First-principles data

Crystal	Symmetry	System	Theory	Remark	Result
ordered In0.5Al0.5N	Cm, #8	(010) facet, t_film = 6.6 Å	BLYP+D3	doubtful: it includes the strain energy of another functional's geometry	E_surf 1.90 J/m²
ordered W0.75Mo0.25STe	Pm, #6	V_S× center (site 4 of 4), 24-atom supercell, referenced to the pure elements	r2SCAN+D3(BJ)	-	formation enthalpy 3.64 eV
ordered Cs0.5Li0.5Br	P4/nmm, #129	-	PBE	-	a 5.229 Å; lattice constant c 10.12 Å; theoretical density 3.595 g/cc; mean nearest-neighbour (NN) spacing 2.870 Å; minimum atomic pair distance r_min 2.518 Å
O'3-sodium nickel oxide	C2/m, #12	(100) facet, t_film = 10.0 Å	LDA+U	-	E_vac − E_VBM 6.52 eV